Calculated properties

Within rev-vdW-DF2, the reaction Si3H8* → SiH3SiH2SiH2* + H* on Si-terminated MnP-type RhSi(011) (axes b < a < c) precovered with 8.8 Cl per nm² (1.58 nm² cell) (remark: not checked against measurements) is found to have a reaction energy with each species adsorbed separately of -1.51 eV.
gaseous SbCl2I (name: dichloroiodoantimony) was studied in binary-encounter-Bethe (BEB) theory on G0W0 levels//ωB97X-D3(BJ) (remark: not checked against measurements), where its Maxwellian electron-impact ionization rate coefficient at T_e = 2 eV equals 5.9e-16 m³/s, its Maxwellian electron-impact ionization rate coefficient at T_e = 3 eV equals 4.8e-15 m³/s, its Maxwellian electron-impact ionization rate coefficient at T_e = 5 eV equals 2.9e-14 m³/s and its Maxwellian electron-impact ionization rate coefficient at T_e = 10 eV equals 1.4e-13 m³/s.
La-W co-doped m-Hf₀.₅Zr₀.₅O₂ (P21/c), 6.25 cat% La and 3.12 cat% W (zero pressure, one Zr₁₅Hf₁₄La₂WO₆₄ SQS) was studied in DFT (LDA) (remark: not checked against measurements), where its smallest of the three pseudocubic lattice parameters equals 5.104 Å, its pseudocubic lattice parameter b_pc, with a_pc ≤ b_pc ≤ c_pc equals 5.193 Å and its pseudocubic long-axis length equals 5.247 Å.
Within r²SCAN+rVV10, monoclinic (P21/c) HfO2 with Mg on 3.12% of the cation sites and Mo on 3.12% of the cation sites (stress-free, one quasi-random Hf30MgMoO64 cell) is found to have a mean static dielectric constant at fixed strain of 18.1, a minimum principal value of the static relative permittivity tensor at fixed strain of 14.6, a median principal value of the static relative permittivity tensor, constant strain of 18.9 and a highest principal component of the static clamped-strain permittivity of 20.7.
Within RPBE//rev-vdW-DF2, cyclo[CH(SiI₃)CHCHCHCH]* → Cp(ads) + SiI₃* on the Co/Si-terminated (110) surface of CoSi₂ is found to have an activation barrier relative to the adsorbed reactant of 0.94 eV and an E_TS relative to the gas-phase reactant of 1.01 eV.
B_i at the tetragonal MoSi₂(110)/N-terminated WC-type TaN(0001) coincidence-lattice interface (one solute atom per 0.71 nm², with TaN strained 2.8% and 2.5% to fit a 4:9 surface-cell match at 0.1° rotation) was studied in RPBE (remark: the same calculation in r2SCAN missed its lab check; an idealized interface, with no sites tried inside the TaN; the fracture surfaces are metastable), where its effect of solute on work of separation, per solute atom, Rice-Wang (positive = cohesion-enhancing, negative = embrittling), TaN-side fracture surface carrying the solute equals -0.36 eV.
Within DFT-PBEsol, polar orthorhombic (Pca21) HfO2 with Mg on 3.12% of the cation sites, compensating vacancies on 1.56% of the O sites and uncompensated vacancies on 1.56% of the O sites (stress-free, one quasi-random Hf31MgO62 cell, lowest unconstrained path found for polarization reversal in 32 formula units) (remark: not checked against measurements; may be too high; a path that begins at a vacancy wasn't tried) is found to have a polarisation switching barrier of 54.2 meV per formula unit.
Within ωB97X-D3(BJ), the gas-phase ligand exchange SiBr4 + Al(N(CH3)2)3 → SiBr3N(CH3)2 + Al(N(CH3)2)2Br is found to have a ΔS_rxn at 298 K and 1 bar of 35.1 J/(mol K) and a zero-point vibrational energy contribution to the heat of reaction of 3.0 kJ/mol.
Within r²SCAN molecular dynamics, the recoil ejection of Cl from the surface of Cl-modified Ge(100) (6.3 Cl atoms/nm² added to the clean p(2×2) buckled-dimer surface) (4.026 eV primary knock-on atom Cl in the topmost position, 1 Cl–Ge bond to the slab, directed along the normal toward vacuum, 1.28 nm² cell, 0 K, one simulation) is found to have a height gained by the chlorine atom after 13.21 fs of 0.58 Å, a height gained by the chlorine atom after 25.29 fs of 1.02 Å, a height gained by the chlorine atom after 43.78 fs of 1.54 Å, a height gained by the chlorine atom after 68.38 fs of 2.05 Å and a height gained by the chlorine atom after 99.64 fs of 2.54 Å.
The band of the Si-O stretch of OH bonded to Si (mixed with the motion of the slab's own bonds; 4 modes per cell) at the reacting site after the step O-HfCl3* + glycol → O-HfCl2(OCH2CH2OH)* + HCl (earlier: HfCl4 binds at O-H and loses Cl as HCl) on α-cristobalite SiO2(101) with 4.9 single silanols per nm² (1.6 nm² cell) was studied in DFT-PBEsol (remark: not checked against measurements; another conformer than in r2SCAN+rVV10; the product may have lower forms; rough, from few k-points), where its infrared intensity per cell, sum of the two in-plane polarizations equals 680 km/mol.
An O atom (bonded to 2 Ga and 1 Zn; 3.71 Å from the defect) at an O vacancy with one H 2.2 Å away (charge -1; as H on metal; the missing O was bonded to 3 Ga; the metals nearest to the vacant site are Ga at 1.6 Å, Ga at 1.6 Å, Ga at 2.5 Å, Ga at 3.2 Å and Ga at 3.3 Å) in non-crystalline In–Ga–Zn oxide with [In]:[Ga]:[Zn] = 1:3:2 was studied in DFT (r2SCAN) (remark: such values missed their lab check; a learned potential made the glass; metals trap two of the electrons, and in HSE06 such forms are almost never as stable as charge +1), where its electric quadrupole coupling constant C_Q of the O-17 nucleus equals 5.77 MHz and its electric field gradient asymmetry parameter equals 0.23.
the reaction of BBr₃ with SiHCl₃ to form BBr₂SiCl₃ and HBr in the gas phase was studied in PBE0-D3(BJ)//ωB97X-D3(BJ) (remark: not checked against measurements), where its H(TS) − H(separated reactants) at 298 K on the singlet (S = 0) surface equals 131.7 kJ/mol.
Rh on Si's site in MoSi2 [I4/mmm] was studied in optB86b-vdW on r²SCAN geometries (remark: not checked against measurements; may not be converged with the cell's size), where its Rh impurity formation energy, referenced to bulk Rh and bulk Si equals 2.45 eV.
S on Si's site next to Se on Si's site in diamond cubic Si [Fd-3m] (in its lowest form at each charge) was studied in DFT (r2SCAN), where its Ω_rel for q = +2 with E_F at the valence-band maximum equals 6.6 Å^3, its relaxation volume at charge +2, Fermi level at the bottom of the conduction band equals 0.9 Å^3, its sensitivity of the defect formation energy to biaxial tensile strain in the (001) plane, charge state +2, electron chemical potential at the VBM equals -50 meV/%, its dE_f/dε for uniaxial stress ∥ [110] (ε > 0 in tension, q = +2, E_F = E_VBM, min. over orientations) equals -86 meV/% and its maximum strain derivative of the defect formation energy over orientations, uniaxial tension along [110], charge state +2, Fermi level at the VBM equals 39 meV/%.
Within DFT (r2SCAN), a Si dangling bond (backed by two Si and one O) near the interface of SiO2 on Si(001) (1.2 Å into the Si from interface 1, total charge 0, reaction: Si• + NH3 → Si-NH2 + H) (remark: one path at one site in one model; the bonds that change differ from those named; the released atom ends up bonded, not free; only one step of a longer route, starting from an intermediate; not checked against measurements) is found to have an energy at the top of the minimum-energy path relative to the unreacted neutral dangling bond and isolated NH₃ of 0.06 eV.
Within rev-vdW-DF2, the reaction Al(iPr-amd)(C2H5)* → Al(C2H5)* + iPr-amd* on Al/Cu-terminated θ-CuAl2(101) (iPr-amd: N,N'-diisopropylacetamidinate) (remark: this method puts whole depositions too far uphill) is found to have a reaction energy with each species adsorbed separately of 0.37 eV.
Within hybrid DFT (HSE06), the N_O-Al_Ge associate in alpha-quartz GeO₂ [P3₁21, no. 152] (q = 0, S = 1, approximate C1 symmetry) is found to have a total spin-up minus spin-down population of the Al atoms of 0.00 electrons, a total spin-up minus spin-down population of the Ge atoms of 0.00 electrons, a total spin-up minus spin-down population of the N atoms of 1.84 electrons and a total spin-up minus spin-down population of the O atoms of 0.16 electrons.
the aqueous cleavage of the Si-Si bond of Si(SiH3)2(OH)-SiH3 (a cluster model of silicon) by OH⁻ (4 further explicit waters, etchant at 1 mol/L, associative path) was studied in ωB97M-V/SMD//B3LYP-D4 (remark: this method missed its lab check), where its electronic energy change on forming the reactant complex from the isolated reactants equals -81.0 kJ/mol, its ΔE_elec of TS1 (Si–O formation, H transfer) vs. separated reactants equals -30.0 kJ/mol, its ΔE_el (separated reactants → INT1 adduct) equals -67.7 kJ/mol, its electronic energy of TS2 (Si–Si bond cleavage) relative to separated reactants equals -40.5 kJ/mol, its electronic energy of the second intermediate (bond cleaved, new group on the central atom) relative to the separated reactants equals -65.0 kJ/mol and its electronic energy of the hydrogen-transfer transition state (TS3) referenced to the infinitely separated reactants equals -51.2 kJ/mol.
gaseous WOBr2 (name: dibromooxotungsten) was studied in binary-encounter-Bethe (BEB) theory on G0W0 levels//ωB97X-D3(BJ) (remark: not checked against measurements; a ground state's spin is unsure), where its total electron impact ionisation cross-section at 10 eV equals 0.123 Å², its total electron impact ionisation cross-section at 12 eV equals 0.620 Å², its total electron impact ionisation cross-section at 15 eV equals 2.87 Å², its total electron impact ionisation cross-section at 20 eV equals 6.56 Å², its total electron impact ionisation cross-section at 30 eV equals 11.0 Å² and its total electron impact ionisation cross-section at 50 eV equals 14.2 Å².
the MoO₂Cl₂ adsorbate on the Si termination of Mo₃Si(110) with an existing N(CH₃)₂ adlayer (3.7 N(CH₃)₂ nm⁻²) (surface cell area 1.35 nm²) was studied in optB88-vdW//rev-vdW-DF2 (remark: the same calculation in rev-vdW-DF2 missed its lab check on clean surfaces; the layer rearranges into a higher form than its reference, and a lower one may exist; the search may have missed a lower arrangement of the layer), where its energy of adsorption (negative = exothermic) equals -2.53 eV.
[Bi(C₂H₃O₂)₂(H₂O)₅]+ (solvent: water) (distorted dodecahedral, singlet, ligand bound by 3 carboxyl O; ligand, in any protonation state: acetate) was studied in ωB97M-V/SMD//B3LYP-D4 with no outer waters, where its IAO charge on Bi equals 1.77 e, its mean intrinsic atomic orbital charge per acetate ligand equals -0.61 e, its average IAO charge per water ligand equals 0.09 e and its intrinsic atomic orbital (IAO) charge of the most positive hydrogen equals 0.427 e.
Au on Ga's site in wurtzite GaN [P63mc] (charge -1, spin 1/2, about C3v symmetry, nucleus: Ga with 4 N at 1.95 to 1.96 Å, 5.15 Å from the atom with the most spin) was studied in PBEsol on HSE06 geometries, where its nuclear quadrupole coupling constant (NQCC) of gallium-69 equals 0.23 MHz and its Voronoi atomic spin population ρ equals 0.004 electrons.
The band of the Al-C stretch of CH3 bonded to Al (one mode per cell) at the reacting site before the step AlMe2* → AlMe* + Me* (earlier: AlMe3 monomer dissociates at its bond to Me) on bare a-InGaZnO₄ (amorphous InGaZnO₄) surface (cell area 1.2 nm²) was studied in DFT-PBEsol (remark: not checked against measurements; one small patch, and a learned potential made the glass), where its absolute IR intensity A per cell (E-field perpendicular to the surface) equals 2.3 km/mol.
Within r²SCAN with semicore states, amorphous In-Zn oxide (In:Zn = 1:1) (defect-free) (remark: such values missed their lab check; a learned potential made the glass) is found to have a mean size of the quadrupole coupling C_Q of ⁶⁷Zn, highest of 7 quenched samples of 23.0 MHz and a 1σ spread of the average magnitude of the ⁶⁷Zn nuclear quadrupole coupling constant (C_Q) over 7 quenched structures of 1.3 MHz.
Within harmonic transition-state theory on r²SCAN+rVV10//rev-vdW-DF2, the reaction CH₂CH* → C₂H₂* + H* on Al-terminated D023-ZrAl₃(110) (remark: the same calculation in rev-vdW-DF2 missed its lab check on barriers) is found to have a log10 of the forward rate coefficient in s⁻¹ at 200 °C of 4.1, a log10 of the forward rate coefficient in s⁻¹ at 300 °C of 5.6, a log10 of the forward rate coefficient in s⁻¹ at 400 °C of 6.6 and a log10(k_rev/s⁻¹) at 300 °C, per site at unit coverages of 2.6.
Within harmonic transition-state theory on rev-vdW-DF2, the NH(a) → H(a) + N(a) dissociation step on the Al/Ru-terminated RuAl(110) facet (remark: this method missed its lab check on barriers) is found to have a log10 of the forward rate coefficient in s⁻¹ at 200 °C of 1.9, a log10 of the forward rate coefficient in s⁻¹ at 300 °C of 3.9, a log10 of the forward rate coefficient in s⁻¹ at 400 °C of 5.4 and a log10(k_rev/s⁻¹) at 300 °C, per site at unit coverages of 1.4.
The Si_N-Hf_Si associate in β-Si₃N₄ [P6₃/m, no. 176] (charge -2, spin 1/2, on the N site with 3 Si at a mean 1.74 Å, about C1 symmetry, nucleus: Si with 3 N at 1.75 to 1.87 Å and 1 Si at 2.46 Å, 2.46 Å from the atom with the most spin) was studied in hybrid DFT (HSE06) (remark: the isotropic part lacks core polarization), where its eigenvalue of A(²⁹Si) closest to zero equals 6.78 MHz, its ²⁹Si principal hyperfine coupling constant (intermediate in magnitude) equals 9.17 MHz and its silicon-29 hyperfine interaction along the principal axis of strongest coupling equals 10.2 MHz.
Within DFT (LDA), Y-doped anatase TiO₂ with 2 Y substituting for Ti and 1 oxygen vacancy per 24 formula units (zero-stress geometry in Pm, lowest-energy atomic arrangement found, directions of the perfect anatase cell, taking a ≤ b) (remark: not checked against measurements; includes local shifts around the defects) is found to have a mean polar displacement Δ_Ti along a of 0.000 Å, a mean Ti polar displacement ⟨u_b⟩ of 0.003 Å, a mean Ti polar displacement ⟨u_c⟩ of 0.005 Å and an ionic contribution to the polarization based on formal charges of 0.5 μC cm⁻².
Within transition-state theory on RPBE with r²SCAN+rVV10's prefactor, an isolated W adatom at the B-type step (triangular microfacet) on Os(0001) (remark: the same calculation in r2SCAN+rVV10 missed its lab check on barriers) is found to have a jump rate per path parallel to the step at its foot, 25 °C of 6.3e-06 s⁻¹, a jump rate per path parallel to the step at its foot, 100 °C of 0.020 s⁻¹, a jump rate per path parallel to the step at its foot, 250 °C of 200 s⁻¹ and a jump rate per path parallel to the step at its foot, 400 °C of 33000 s⁻¹.
Within DFT (r2SCAN), cleavage fracture on a (111) plane decorated with Sn_Cu substitutional defects in cubic Cu [Fm3̄m, no. 225] (Γ_Sn = 6.03 nm⁻² (1 per 3 primitive 2D cells), cell charge q = 0, cleaved between atomic planes spaced by 2.06 Å) (remark: not checked against measurements) is found to have a change in work of separation per Sn solute atom vs. the undoped crystal, without surface relaxation of -1.26 eV, an ideal cleavage strength (rigid separation) of 14.1 GPa and a relative change in peak traction with respect to the pure crystal of -36.4 %.
The Hᵢ-Si_In associate in CuAu-type InGaAs₂ (In and Ga in alternate (001) planes (the real alloy is mostly random), charge 0, Cs symmetry, local vibrational mode: the 2nd highest of 5, a bend or wag of H across its bond to Si) was studied in DFT (r2SCAN), where its kinetic energy distribution (KED) fraction for the H atom in the defect equals 0.99 and its angle of the mode eigenvector to the crystallographic c axis at the defect's hydrogen atom equals 33 °.
the first transition state in the aqueous cleavage of the Si-O bond of SiF-O at a corner of the prism Si6O9, on the edge between its two triangles, whose other corners bear H (a cluster model of SiO2) by OH⁻ (3 further explicit waters, etchant at 1 mol/L, associative path; at this point: Si-O forms and H transfer) was studied in B3LYP-D4/C-PCM, where its silicon–oxygen separation along the bond to the leaving group equals 1.621 Å, its imaginary frequency magnitude equals 74 cm^-1, its length of the forming Si–O bond equals 2.636 Å and its angle between the forming bond and the leaving-group bond equals 78 °.